| compound | symmetry | system | method | remark | result |
|---|---|---|---|---|---|
| Zr4TiZn | P4/mmm | - | r²SCAN | - | density of states within about 0.2 eV of the Fermi level 1.229 states/eV per atom |
| InGaAlSb3 (indium gallium aluminum antimonide) | Pm, no. 6 | neutral In antisite on the Ga site (InGa) (site 1 of 2), 48-atom supercell | DD-PBE0 | - | computed widest gap near the Fermi level 0.529 eV; computed gap between filled and empty levels 0.529 eV |
| TaIrCu3Ni intermetallic | R3m, no. 160 | - | MS-PBEl | - | volume 12.3 Å³ per atom |
| AuAg5 | P-62m | (10-10) surface, 8.6 Å film | r²SCAN | - | mean distance to the nearest neighbour 2.807 Å; distance between the film's outermost nuclei 7.055 Å; shortest distance between two atoms 2.791 Å |
| ordered ScTe0.75Se0.25 | Pm-3m, no. 221 | - | GGA-PBEsol | - | density of states within about 0.4 eV of the Fermi level 0.730 states/eV per atom |
| RuPt4Cu2Al intermetallic | P4/mmm, no. 123 | - | r²SCAN | - | density of states within about 0.4 eV of the Fermi level 0.864 states/eV per atom |
| PtCu3Zn | C2/m | - | GGA-PBEsol | - | formation energy -0.18 eV per atom |
| Hf3CuC (hafnium copper carbide) | Cmcm, no. 63 | (110) slab, 6.3-Å-thick slab | HSE | doubtful: it includes the strain energy of another functional's geometry | surface energy 2.39 J/m² |